{"compound": "RuCo2Ni", "space_group": "#8", "method": "PBEsol", "smallest first-neighbour distance of cobalt [angstrom]": 2.460, "longest Co bond length in the first coordination shell [angstrom]": 2.557}
{"compound": "Co2Ru4Ni6Cu3", "space_group": "#12", "method": "PBEsol", "smallest first-neighbour distance of cobalt [angstrom]": 2.491, "longest Co bond length in the first coordination shell [angstrom]": 2.576}